Simulation summary

## Zr adatom at a close-packed Ta(110) step
transition-state theory on RPBE with PBEsol's prefactor results
remark: the same calculation in r2SCAN+rVV10 missed its lab check on barriers
terrace site-to-site jump frequency per path at 25 °C: 7e+07 s⁻¹
terrace site-to-site jump frequency per path at 100 °C: 5.3e+08 s⁻¹
terrace site-to-site jump frequency per path at 250 °C: 5.3e+09 s⁻¹
terrace site-to-site jump frequency per path at 400 °C: 1.9e+10 s⁻¹

## single Bi atom adsorbed at the B step edge (triangular microfacet) of Au(111)
transition-state theory on PBEsol with r2SCAN+rVV10's prefactor results
remark: the same calculation in r2SCAN+rVV10 missed its lab check on barriers
terrace site-to-site jump frequency per path at 25 °C: 2.3e+10 s⁻¹
terrace site-to-site jump frequency per path at 100 °C: 5.5e+10 s⁻¹

## single Al adatom at an A-type step on Al(111) with 50% Mg in the edge row, at every other site
transition-state theory on r2SCAN+rVV10 results
remark: this method missed its lab check on barriers; the adatom is metastable, as it's lower once it enters or rearranges the surface; the added element's arrangement is assumed; only a scale, as the barrier is under 3 kT
terrace site-to-site jump frequency per path at 100 °C: 2.2e+11 s⁻¹
terrace site-to-site jump frequency per path at 250 °C: 5e+11 s⁻¹
terrace site-to-site jump frequency per path at 400 °C: 7.9e+11 s⁻¹

## single Pd adatom at a square-microfacet (A-type) step on the Re(0001) surface
transition-state theory on r2SCAN+rVV10 results
remark: this method missed its lab check on barriers
terrace site-to-site jump frequency per path at 25 °C: 2.2e+06 s⁻¹
terrace site-to-site jump frequency per path at 100 °C: 3.6e+07 s⁻¹
terrace site-to-site jump frequency per path at 250 °C: 8.8e+08 s⁻¹
terrace site-to-site jump frequency per path at 400 °C: 5.2e+09 s⁻¹

## a single Sb adatom at a B step (with a triangular microfacet) of Pt(111)
transition-state theory on RPBE with PBEsol's prefactor results
remark: the same calculation in r2SCAN+rVV10 missed its lab check on barriers
terrace site-to-site jump frequency per path at 25 °C: 2.8e+07 s⁻¹
terrace site-to-site jump frequency per path at 100 °C: 2.8e+08 s⁻¹
terrace site-to-site jump frequency per path at 250 °C: 3.7e+09 s⁻¹
terrace site-to-site jump frequency per path at 400 °C: 1.6e+10 s⁻¹

## single Al adatom at a square-microfacet (A-type) step on the Os(0001) surface
transition-state theory on r2SCAN+rVV10 results
remark: this method missed its lab check on barriers
terrace site-to-site jump frequency per path at 25 °C: 8.9e+08 s⁻¹
terrace site-to-site jump frequency per path at 100 °C: 4.8e+09 s⁻¹
terrace site-to-site jump frequency per path at 250 °C: 3.3e+10 s⁻¹
terrace site-to-site jump frequency per path at 400 °C: 9.7e+10 s⁻¹

## single Ni atom adsorbed at the B step edge (triangular microfacet) of Mg(0001)
transition-state theory on RPBE with r2SCAN+rVV10's prefactor results
remark: the same calculation in r2SCAN+rVV10 missed its lab check on barriers; the adatom is metastable, as it's lower once it enters or rearranges the surface
terrace site-to-site jump frequency per path at 25 °C: 1.2e+11 s⁻¹

## Al adatom at a close-packed V(110) step
transition-state theory on r2SCAN+rVV10 with PBEsol's prefactor results
remark: this method missed its lab check on barriers; the program warned about an electronic state
terrace site-to-site jump frequency per path at 25 °C: 8.8e+08 s⁻¹
terrace site-to-site jump frequency per path at 100 °C: 4.3e+09 s⁻¹
terrace site-to-site jump frequency per path at 250 °C: 2.7e+10 s⁻¹
terrace site-to-site jump frequency per path at 400 °C: 7.4e+10 s⁻¹

## single Au atom adsorbed at the B step edge (triangular microfacet) of Ti(0001)
transition-state theory on PBEsol results
remark: the same calculation in r2SCAN+rVV10 missed its lab check on barriers; only a scale, as the barrier is under 3 kT
terrace site-to-site jump frequency per path at 100 °C: 1.2e+11 s⁻¹
terrace site-to-site jump frequency per path at 250 °C: 2.4e+11 s⁻¹
terrace site-to-site jump frequency per path at 400 °C: 3.7e+11 s⁻¹

## single Ir adatom at a square-microfacet (A-type) step on the Ni(111) surface
transition-state theory on r2SCAN+rVV10 with RPBE's prefactor results
remark: this method missed its lab check on barriers; only a scale, as the barrier is under 3 kT
terrace site-to-site jump frequency per path at 25 °C: 3.2e+11 s⁻¹
terrace site-to-site jump frequency per path at 100 °C: 4.6e+11 s⁻¹
terrace site-to-site jump frequency per path at 250 °C: 6.9e+11 s⁻¹
terrace site-to-site jump frequency per path at 400 °C: 8.6e+11 s⁻¹

## single Co adatom at a square-microfacet (A-type) step on the Rh(111) surface
transition-state theory on r2SCAN+rVV10 with PBEsol's prefactor results
remark: this method missed its lab check on barriers; the slab's magnetism may be an artefact; only a scale, as the barrier is under 3 kT
terrace site-to-site jump frequency per path at 400 °C: 3e+11 s⁻¹

## Hf adatom at a close-packed Nb(110) step
transition-state theory on PBEsol results
remark: the same calculation in r2SCAN+rVV10 missed its lab check on barriers
terrace site-to-site jump frequency per path at 25 °C: 2.2e+08 s⁻¹
terrace site-to-site jump frequency per path at 100 °C: 1.2e+09 s⁻¹
terrace site-to-site jump frequency per path at 250 °C: 8.2e+09 s⁻¹
terrace site-to-site jump frequency per path at 400 °C: 2.4e+10 s⁻¹

## a single Sb adatom at a close-packed step of Ag(100)
transition-state theory on RPBE with r2SCAN+rVV10's prefactor results
remark: the same calculation in r2SCAN+rVV10 missed its lab check on barriers
terrace site-to-site jump frequency per path at 25 °C: 0.79 s⁻¹
terrace site-to-site jump frequency per path at 100 °C: 250 s⁻¹
terrace site-to-site jump frequency per path at 250 °C: 180000 s⁻¹
terrace site-to-site jump frequency per path at 400 °C: 6.9e+06 s⁻¹

## a single Ag adatom at a close-packed step of fcc Co(100)
transition-state theory on r2SCAN+rVV10 with RPBE's prefactor results
remark: this method missed its lab check on barriers
terrace site-to-site jump frequency per path at 25 °C: 1.4e+07 s⁻¹
terrace site-to-site jump frequency per path at 100 °C: 1.4e+08 s⁻¹
terrace site-to-site jump frequency per path at 250 °C: 2.1e+09 s⁻¹
terrace site-to-site jump frequency per path at 400 °C: 9.3e+09 s⁻¹

## single Co atom adsorbed at the B step edge (triangular microfacet) of Pd(111)
transition-state theory on PBEsol results
remark: the same calculation in r2SCAN+rVV10 missed its lab check on barriers; the adatom is metastable, as it's lower once it enters or rearranges the surface
terrace site-to-site jump frequency per path at 25 °C: 4.9e+09 s⁻¹
terrace site-to-site jump frequency per path at 100 °C: 1.8e+10 s⁻¹
terrace site-to-site jump frequency per path at 250 °C: 7.8e+10 s⁻¹

## single Pt adatom at a square-microfacet (A-type) step on the Cu(111) surface
transition-state theory on r2SCAN+rVV10 results
remark: this method missed its lab check on barriers; the adatom is metastable, as it's lower once it enters or rearranges the surface; only a scale, as the barrier is under 3 kT
terrace site-to-site jump frequency per path at 25 °C: 7.1e+10 s⁻¹
terrace site-to-site jump frequency per path at 100 °C: 1.3e+11 s⁻¹
terrace site-to-site jump frequency per path at 250 °C: 2.5e+11 s⁻¹
terrace site-to-site jump frequency per path at 400 °C: 3.7e+11 s⁻¹